Task: estimate the HSE06 result for magnesium sesquicarbide (P2_1/c).
Answer: unit-cell edge length a 5.265 Å, cell length b 6.395 Å and c-axis lattice parameter 3.716 Å

Task: estimate the r²SCAN+rVV10 result for Li2TlCl3 (lithium thallium chloride) (P-4m2) (remark: doubtful).
Answer: electron band mass 0.81 m0